Computed values

Compound	Case	Functional	Remark	Result
gas-phase reaction GeCl3(acac) → GeCl2(acac) + Cl	acac: acetylacetonato	a collision-limit estimate on CCSD(T)//PBE0-D3(BJ)	not checked against measurements	log10 of an upper bound on the high-pressure rate constant in s⁻¹ (200 °C) -20.2; log10 of an upper bound on the high-pressure rate constant in s⁻¹ (300 °C) -13.8; log10 of an upper bound on the high-pressure rate constant in s⁻¹ (400 °C) -9.2
cleavage of the Si–O bond in Si(CH$_3$)(OH)$_2$-OSi(OH)$_3$, a molecular model of low-k organosilicate glass, by the HF$_2$⁻ ion in water	3 added explicit waters, c(etchant) = 1 mol/L, associative path instead of the lowest path located	LC-ωPBE-D3(BJ)/SMD//B3LYP-D4	this method missed its lab check	Gibbs energy barrier at 25 °C (largest rise from the reactants or any minimum reached first) 64.7 kJ/mol
H replacing one Se atom in isolated 1L pentagonal PdSe$_2$	-	r2SCAN+rVV10	not checked against measurements	formation energy when neutral (from H2 gas and solid Se) 2.22 eV
3C-SiC (F-43m) with As on 3.7% of the Si sites (1.8×10²¹ cm⁻³)	periodic array of neutral dopants, at the undoped r2SCAN lattice	r²SCAN	not checked against measurements	mean linear lattice strain if the cell were freed 0.117 %; linear lattice strain per dopant density 0.65 Å³; computed change in the band gap from the dopants' lattice strain alone 0.002 eV
β-Si$_3$N$_4$(0001) terminated with 6.0 NH$_2$ and 6.0 NH groups per nm²	reaction N-H* + Hf(OtBu)4 → N-Hf(OtBu)3* + tBuOH (first ligand exchange), lateral cell area of 1.50 nm²	ωB97M-V//r2SCAN+rVV10	not checked against measurements	adsorption energy before reaction (negative if bound) -1.05 eV; reaction energy (from the separated reactants to the separated products) -0.17 eV; reaction energy (from the separated reactants to the separated products, at the best site found) -0.29 eV; reaction energy (from the separated reactants to the adsorbed products, before desorption) -0.69 eV; desorption energy of the gaseous product 0.52 eV
the reaction Ir(cyclo[CCHCHCHCH])(CO)2* → Ir(CO)2* + cyclo[CCHCHCHCH]* on Ir(211)	-	r2SCAN+rVV10//rev-vdW-DF2	the same calculation in rev-vdW-DF2 missed its lab check; no saddle, and the path may rise further	energy of the proposed path's top above the adsorbed reactant 0.48 eV
monoclinic HfO$_2$	$\mathrm{Ir_{Hf}}$, spin-polarized, total moment 0 μB at charge state -5 and 1 μB at charge state -6, not the lowest-energy structure but a metastable one at charge state -5	HSE06	the same atoms are lower as another defect; an unsure charge correction; such barriers missed their lab check, and real ones can be far lower	classical capture barrier from the configuration-coordinate curves (electron capture at charge -5) 0.36 eV
Si$_3$N$_4$/Si(001) heterojunction	interface no. 2	HSE06	one small model of the interface; this method missed its lab check	valence band offset (VBM of Si less that of amorphous Si3N4) 1.43 eV; conduction band offset (CBM of amorphous Si3N4 less that of Si) 1.88 eV
gaseous TiH2Cl2	name: dichlorodihydridotitanium	ωB97M-V//ωB97X-D3(BJ)	-	Ti 3d share of the extra electron's orbital in the relaxed anion 89 %; Cl 3p share of the extra electron's orbital in the relaxed anion 5 %; share of the extra electron's orbital in the relaxed anion that lies outside the free atoms' occupied shells 6 %; root-mean-square radius of the extra electron's orbital in the relaxed anion 1.1 Å
peroxy linkage formed by self-trapped holes (charge state +2) in an amorphous oxide of In and Zn in the atomic ratio 1:2	on atoms no more than a few Å from an O site at the VB top that originally had 1.87 Å, 1.90 Å and 1.92 Å bonds to Zn	HISS	a learned potential made the glass; not checked against measurements, and a related check on crystals missed; one site in one model	transition level below conduction band (+2/0) 1.65 eV; transition level above valence band (+2/0) 1.30 eV
polar orthorhombic (Pca21) Hf0.25Zr0.75O2 with Sr on 3.12% of the cation sites and compensating vacancies on 1.56% of the O sites	stress-free, one quasi-random Zr24Hf7SrO63 cell	PBEsol	not checked against measurements	Hill bulk modulus 201 GPa; Hill shear modulus 98 GPa
antipolar orthorhombic (Pbca) ZrO2 with Ti on 6.25% of the cation sites	clamped to the polar phase's (111) plane at +3% biaxial strain, in its own lowest orientation, one quasi-random Zr30Ti2O64 cell	r²SCAN	not checked against measurements	shortest edge of the pseudocubic cell 5.100 Å; middle edge of the pseudocubic cell 5.144 Å; longest edge of the pseudocubic cell 5.329 Å
Hf(OMe)4 adsorbed on Co(0001), with a full layer of H in fcc hollows	associative (non-dissociative) adsorption at 1.19 nm⁻²	r2SCAN+rVV10	not checked against measurements; counts from the monomer, though the vapour can be largely dimers	adsorption energy (negative if bound) -0.75 eV
monoclinic (P21/c) Hf0.5Zr0.5O2 with Gd on 6.25% of the cation sites, Sc on 6.25% of the cation sites and compensating vacancies on 3.12% of the O sites	stress-free, one quasi-random Hf14Zr14Gd2Sc2O62 cell	PBEsol	not checked against measurements; the polar phase is strongly distorted	energy relative to the polar Pca21 phase -32.9 meV per formula unit
gas-phase dissociative electron attachment e⁻ + Mg(NMe2)2 → Mg(NMe2)⁻ + NMe2	-	r2SCAN-D4//ωB97X-D3(BJ)	not checked against measurements	thermochemical threshold energy at 0 K 1.48 eV
an adlayer of NO on Ni(111)	0.85 nm² cell	rev-vdW-DF2	not checked against measurements	mean adsorption energy per adsorbate (negative if bound) (14.2 per nm²) -2.16 eV; mean adsorption energy per adsorbate (negative if bound) (15.3 per nm²) -2.06 eV